{"formula": "NaAs3O4Br2", "sg": "Amm2, no. 38", "xc": "MACE-MPA-0 (machine-learned potential)", "lowest optical phonon at the zone centre (negative if imaginary) [cm⁻¹]": -136.5}
{"formula": "Nb15Sn", "sg": "Pm-3m, no. 221", "xc": "SCAN", "density of states within about 0.4 eV of the Fermi level [states/eV per atom]": 1.094}